Calculated properties

Be4ZrTi [Immm], +1% biaxial strain in the (001) plane, other dimensions held by r2SCAN (remark: without LO-TO splitting) => highest optical phonon frequency at Γ 629 cm^-1